Calculated properties

MgCdPd3Si (R3m), +1.6% uniaxial strain along [1-100] by DFT-r2SCAN → lowest optical phonon at the zone centre (negative if imaginary) -44.66 cm⁻¹
CaMgZn2Cd (I-4m2) by r2SCAN+D4 → density of states within about 0.2 eV of the Fermi level 0.480 states/eV per atom